Simulation summary

LaYSi (space group I4/mmm) | DFT (r2SCAN) | principal EFG component V$_{zz}$ at the Si site: -0.85 ×10²¹ V/m² | EFG asymmetry (Si): 0.00
Y$_{2}$Cu$_{3}$Ga$_{2}$ (space group C2/m) | DFT (r2SCAN) | E$_{form}$: -0.44 eV per atom
RbAu(SO$_{4}$)$_{2}$ (space group C2/m) | r²SCAN + SOC | spin-splitting energy ΔE (VB): 0.00 meV | spin-splitting coefficient α$_{VB}$: 0.00 eV Å | conduction band spin-splitting energy: 0.00 meV | coefficient α of the linear-in-k spin splitting in the conduction band: 0.00 eV Å
HgFe(SCN)4 (space group I-4) | DFT (r2SCAN) | μ$_{0M}$: 0.16 T
tetragonal NdRu2Ge2 (space group No. 139) | DFT (r2SCAN) | average Nd Bader charge: 1.64 e | average Ru Bader charge: -0.61 e | average Ge Bader charge: -0.21 e
Sr$_{3}$Ga$_{2}$S$_{6}$ (space group C2/c) | r²SCAN + SOC | spin-splitting energy ΔE (VB): 0.00 meV | spin-splitting coefficient α$_{VB}$: 0.00 eV Å | conduction band spin-splitting energy: 0.00 meV | coefficient α of the linear-in-k spin splitting in the conduction band: 0.00 eV Å
Sc2Pt3Cu3 (space group Pmmm) | DFT (r2SCAN) | principal EFG component V$_{zz}$ at the Sc site: 1.99 ×10²¹ V/m² | EFG asymmetry (Sc): 0.88 | size of the Sc NMR quadrupolar coupling C$_{Q}$: 10.6 MHz | highest Sc NQR frequency: 2.08 MHz
CuCdAlTe$_{3}$ (space group Cm) | r²SCAN+rVV10 | computed E$_{g}$^dir: 0.99 eV | computed E$_{g}$ (with SOC): 0.89 eV